{"compound": "Mn3Fe4", "space_group": "C2/m", "system": "(110) surface, 3.8 Å film", "method": "HSE06", "remark": "doubtful", "work function Φ [eV]": 4.41}
{"compound": "Zr6RuBi2", "space_group": "No. 157", "system": "neutral antisite zirconium on the bismuth sublattice (Zr(Bi)), supercell size: 27 atoms, reference: pure elements", "method": "r2SCAN+SOC", "energy of formation [eV]": 1.94}
{"compound": "B1 zinc oxide", "system": "substitutional phosphorus on the oxygen site (P(O)), substituted fraction x = 1/27", "method": "r2SCAN+D4", "substitution energy E_sub [eV]": 6.17}
{"compound": "La3RhNi2Sn3", "space_group": "No. 189", "method": "PBEsol", "lowest optical phonon frequency at Γ (imaginary shown as negative) [cm^-1]": 83.41}
{"compound": "C15 TiCr2", "system": "substitutional hafnium on the titanium site (Hf(Ti)), substituted fraction x = 1/8", "method": "SOGGA", "mean density of states in a window of roughly ±0.4 eV centred on EF [states/eV per atom]": 0.660}
{"compound": "Sr2PdO4", "space_group": "No. 55", "system": "(010) face, thickness t = 4.9 Å", "method": "HSE06+BSE", "lowest direct exciton binding energy [eV]": 1.483, "energy of the lowest optically active exciton [eV]": 1.495}
{"compound": "Ta2Pd", "space_group": "P4/nmm", "system": "(100) surface, 8.2 Å film", "method": "HSE06", "work function Φ [eV]": 3.90}
{"compound": "CaBi2O4", "space_group": "No. 12", "system": "substitutional antimony on the bismuth site (Sb(Bi)), substituted fraction x = 1/8", "method": "HSE06", "theoretical largest eigenvalue gap in the neighborhood of the Fermi level [eV]": 2.766, "theoretical highest occupied to lowest unoccupied eigenvalue gap [eV]": 2.766}
{"compound": "Ca2Ni", "space_group": "Pnma", "method": "PET-OMat-S (machine-learned potential)", "incompressibility [GPa]": 25}
{"compound": "Cs2NaMnH6", "space_group": "P-3m1", "method": "MACE-MPA-0 (machine-learned potential)", "volume per atom [Å^3/atom]": 18.8}
{"compound": "CaAu4Ag2", "space_group": "I4/mmm", "system": "(101) surface, 4.3 Å film", "method": "r²SCAN", "work function Φ [eV]": 4.90}
{"compound": "LaH2Cl", "system": "neutral missing chlorine atom (v(Cl)) in a sheet, periodic cell with 72 atoms", "method": "HSE06", "theoretical largest eigenvalue gap in the neighborhood of the Fermi level [eV]": 1.892, "theoretical highest occupied to lowest unoccupied eigenvalue gap [eV]": 1.098, "total magnetic moment per cell [Bohr magnetons]": 1, "maximum site-projected spin moment [Bohr magnetons]": 0.050}
{"compound": "MgY2Ga2", "space_group": "P4/mbm", "system": "(100) surface, 3.7 Å film", "method": "HISS+SOC", "remark": "doubtful: it includes the strain energy of another functional's geometry", "E_surf [J m-2]": 1.42}
{"compound": "HfPdNiAl", "space_group": "P-6m2", "system": "(11-20) surface, 8.3 Å film", "method": "LDA", "remark": "doubtful: it includes the strain energy of another functional's geometry", "E_surf [J m-2]": 2.34}
{"compound": "B2 PdIn", "system": "substitutional molybdenum on the indium site (Mo(In)), substituted fraction x = 1/16", "method": "r²SCAN", "a-axis length [Å]": 3.264, "average of the 8 shortest interatomic distances from the doping site [Å]": 2.866, "relative change in mean atomic volume [%]": -0.311}
{"compound": "CaGe2P2", "space_group": "No. 12", "method": "r2SCAN+rVV10", "volume per atom [Å^3/atom]": 20.4}
{"compound": "ordered In0.25Ga0.75As0.125P0.375Sb0.5", "space_group": "No. 42", "method": "r²SCAN", "E_form [eV/atom]": -0.29}
{"compound": "V4Mo3", "space_group": "No. 166", "system": "neutral missing vanadium atom (Va(V)) (site 2 of 2), periodic cell with 28 atoms", "method": "r²SCAN", "mean density of states in a window of roughly ±0.4 eV centred on EF [states/eV per atom]": 0.988}
{"compound": "NaCu2H2Se2O10", "space_group": "No. 12", "system": "neutral missing copper atom (v(Cu)), supercell size: 34 atoms, reference: pure elements", "method": "PBEsol", "energy of formation [eV]": 3.95}
{"compound": "Y3Sc3RuBi2", "space_group": "No. 157", "system": "substitutional cadmium on the bismuth site (Cd(Bi)), substituted fraction x = 1/6", "method": "SevenNet-0 (machine-learned potential)", "substitution energy E_sub [eV]": 1.12}
{"compound": "Sr2Sc4SO7", "space_group": "No. 12", "method": "PBEsol", "reciprocal of the direction-averaged inverse hole effective mass [m_0]": 0.534, "ΔE_mix vs. Cmcm SrSc2O4 and Cmcm SrSc2S4 [meV/atom]": 26.20}
{"compound": "Ti3MoRh", "space_group": "No. 63", "system": "(001) face, thickness t = 8.8 Å", "method": "TM", "mean density of states in a window of roughly ±0.2 eV centred on EF [states/eV per atom]": 0.924}
{"compound": "Au7CuAl2", "space_group": "No. 139", "system": "neutral antisite copper on the aluminum sublattice (Cu(Al)), periodic cell with 30 atoms", "method": "r²SCAN", "mean density of states in a window of roughly ±0.4 eV centred on EF [states/eV per atom]": 0.300}
{"compound": "ordered TiTa2.5Nb0.5", "space_group": "No. 139", "system": "neutral antisite niobium on the titanium sublattice (Nb(Ti)), periodic cell with 32 atoms", "method": "HSE06", "mean density of states in a window of roughly ±0.4 eV centred on EF [states/eV per atom]": 1.187}